C2/m Sb2AsS2(20-1) on Pnnm FeAs2(001) | r²SCAN+rVV10 with HSE06 band edges | valence band offset ΔEv (positive if lower in FeAs₂): 0.38 eV | conduction band offset ΔEc (positive if lower in FeAs₂): -0.34 eV
RuAl(110) contact to ML GeSe | r²SCAN+rVV10 with HSE06 band edges (remark: the sheet didn't stay whole; this method failed a lab check: a barrier's change between two contacts, against spectra) | electron barrier height: 0.888 eV | hole barrier height: 0.983 eV
YGa₂/AlN(0001) Schottky contact | r²SCAN | γ_int: 1.74 J/m2
tetragonal MgH₂(100) grown on orthorhombic RuGa₂(111) | r²SCAN+rVV10 | work per unit area to separate the interface into two free surfaces: 1.26 J/m2 | minimum distance across the interface d_min: 1.65 angstrom | interface dipole: -0.44 eV
orthorhombic Ag₃Sn(100) on cubic InSb(110) | r²SCAN+rVV10 with HSE06 band edges (remark: this method failed a lab check: a barrier's change between two metals on one substrate) | electron barrier height: -0.17 eV | hole barrier height: 0.26 eV
In0.25Al0.0625Ga0.6875As/In0.4375Al0.5Ga0.0625As0.75P0.25 on InP(001) | HSE06 + spin-orbit coupling | conduction band offset ΔEc (positive if lower in In₀.₂₅Al₀.₀₆₂₅Ga₀.₆₈₇₅As): 0.480 eV | valence band offset ΔEv (positive if lower in In₀.₄₃₇₅Al₀.₅Ga₀.₀₆₂₅As₀.₇₅P₀.₂₅): 0.343 eV | calculated energy gap of In₀.₂₅Al₀.₀₆₂₅Ga₀.₆₈₇₅As: 0.722 eV | calculated energy gap of In₀.₄₃₇₅Al₀.₅Ga₀.₀₆₂₅As₀.₇₅P₀.₂₅: 1.545 eV
PtSn₂/3C-SiC(110) Schottky contact | r²SCAN | γ_int: 1.99 J/m2
AlN/Ga₀.₈₇₅Al₀.₁₂₅N heterostructure (substrate: GaN(0001)) | HSE06 + spin-orbit coupling (remark: this method failed a lab check: barrier for holes) | valence band offset ΔEv (positive if lower in Ga0.875Al0.125N): -0.398 eV